Simulation summary

Crystal; Case; Functional; Remark; Result
hydroxylated (101) face of α-cristobalite (SiO2) bearing 4.9 Q³ silanols per nm²; etch step (*CH2)SiF(CH3)2 + HF(g) + H2O(g) → *CH3 + H2O(g) + SiF2(CH3)2(g) (HF breaking the last Si-C back bond, with H2O as the proton's relay), 1.63 nm² cell; r2SCAN+rVV10; -; "pre-reaction highest occupied energy level of the slab with respect to vacuum -7.63 eV; slab LUMO energy vs. vacuum before the reaction step -1.11 eV; outward dipole moment of the cell at the TS relative to the unreacted surface -0.36 e Å"
bare β-Si3N4(0001) slab; "etch step *Si + *NH2 + HBr(g) → *Si-Br + NH3(g) (HBr turning NH2 into NH3; once the site has reacted with 2 HBr), 1.50 nm² cell"; r2SCAN+rVV10; "a ligand bridges two atoms, which the equation doesn't show; the surface is metastable, as it has a lower form"; "E_HOMO − E_vac of the slab (after the step, any gaseous product desorbed) -6.30 eV; lowest unoccupied energy level of the slab relative to vacuum after the reaction step and removal of any gaseous product -3.49 eV; change in supercell dipole along the outward surface normal, from the pre-reaction surface to the post-reaction surface free of gaseous products -0.07 e Å"
silicon (100) surface in the 2×1 reconstruction with one bromine atom at each end of every dimer; etch step (*Si)2(*SiBr)SiBr + MeOH(g) → (*Si)2(*SiBr)Si(OCH3) + HBr(g) (MeOH replacing Br), 1.18 nm² cell; r2SCAN+rVV10; its k-points omit Γ, so the gap may be too wide; "pre-reaction highest occupied energy level of the slab with respect to vacuum -5.95 eV; slab LUMO energy vs. vacuum before the reaction step -4.47 eV; E_HOMO − E_vac of the slab (after the step, any gaseous product desorbed) -5.72 eV; lowest unoccupied energy level of the slab relative to vacuum after the reaction step and removal of any gaseous product -4.24 eV"
H-Ge(110) surface with each top Ge atom singly terminated; "etch step (*Ge)(*GeH)Ge(OH)2 + H2O(g) → (*Ge)Ge(OH)3 + *GeH2 (H2O breaking the Ge-Ge chain bond; once the site has reacted with 1 H2O), 1.36 nm² cell"; r2SCAN+rVV10; its k-points omit Γ, so the gap may be too wide; "pre-reaction highest occupied energy level of the slab with respect to vacuum -5.01 eV; slab LUMO energy vs. vacuum before the reaction step -2.98 eV"